First-principles data

Within PBEsol, ZrNi8 [I4/mmm] (on the lattice of ZrIr8) is found to have a magnetic moment per atom of 0.3 Bohr magnetons per atom.